Simulation summary

* Mn9InGa2 (space group P-62m): PBEsol (remark: doubtful) density of states within about 0.4 eV of the Fermi level 1.112 states/eV per atom, spin polarisation near the Fermi level -13.05 %, largest spin moment on one atom 0.968 μB, energy of mixing from Mn3Ga and Mn3In in the P-6m2 structure 14.97 meV/atom